GaInAl2Cu4O8 in C2/m
functional: HSE06 hybrid DFT
atomic volume: 11.1 Å³/atom

PdKH in Cmcm
functional: HSE06 hybrid DFT
remark: doubtful
mh* (harmonic average over directions): 1.365 m₀

BSb in P42/mnm
functional: TASK
calculated band gap: 0.97 eV

CeZn2Al2 in I4/mmm, Cd substituting for Zn, 1 in 10
functional: PET-OMat-S (machine-learned potential)
substitution energy: 0.61 eV

Nb2Ta3N5 in P-6m2, C substituting for N (C(N)) (next to 6 Nb), x_C = 20%
functional: r2SCAN meta-GGA
unit-cell parameter a: 2.962 angstrom
lattice parameter c: 14.38 angstrom
average distance from the impurity site to the 6 nearest atoms: 2.223 angstrom
relative change in volume per atom: 1.111 %

Ti2Te2P in R-3m, 2D sheet, layer number N = 1
functional: r2SCAN+rVV10
work function: 5.05 eV

Ni2VTe3 in P2_1/m, neutral Ni vacancy (Vac(Ni)) (8-fold site), supercell size: 24 atoms, reference: pure elements
functional: HSE06+D3(BJ)
remark: doubtful: it includes the strain energy of another functional's geometry
energy of formation: 1.15 eV

K2RbBr3 in P1
functional: r2SCAN meta-GGA
ΔHf: -2.05 eV/atom

PbSe2 in Pa-3, (110) surface, 10.1 Å film
functional: HSE06 hybrid DFT
calculated band gap: 1.56 eV

Mg3S2Se in Immm
functional: r2SCAN+SOC
calculated minimum vertical band gap: 2.969 eV

rhombohedral BiBaO3 in R-3, K substituting for Bi (K(Bi)) (site 2 of 2), substitution level 1/8
functional: optB86b-vdW
calculated widest gap in the density of states around EF: 0.312 eV
calculated energy gap between occupied and unoccupied states: 0.000 eV

W4Mo in I4/m
functional: r2SCAN meta-GGA
density of states within about 0.2 eV of the Fermi energy: 0.435 states/eV per atom